When MgThBr6 in P-31m is calculated with r2SCAN+D3(BJ), the density is 4.425 g/cc, the avg. NN distance r_NN is 2.717 Å, the a-axis length is 6.750 Å, the length of lattice vector c is 6.998 Å and the average distance d_avg from Br to the 2 nearest atoms is 2.773 Å.

When PdPt7Si4 in I-42m, #121 is calculated with r2SCAN, the density is 14.22 g/cc, the avg. NN distance r_NN is 2.467 Å, the a-axis length is 5.577 Å, the length of lattice vector c is 11.90 Å, the average distance d_avg from Pt to the 10 nearest atoms is 2.698 Å and the average distance d_avg from Pd to the 10 nearest atoms is 2.699 Å.

We ran r2SCAN on SrInAlTe4 in P4/nbm, #125 and found that its density is 4.902 g/cc, its avg. NN distance r_NN is 2.795 Å, its a-axis length is 8.430 Å, its length of lattice vector c is 7.053 Å and its Sr-site bond length averaged over the 8 nearest neighbours is 3.515 Å.

We ran r2SCAN on Ca4Mg2Sb3As in Cm, #8 and found that its density is 3.689 g/cc, its avg. NN distance r_NN is 2.882 Å, its a-axis length is 16.93 Å, its unit-cell edge length b is 4.513 Å, its length of lattice vector c is 7.645 Å and its β (conventional cell) is 90.31 °.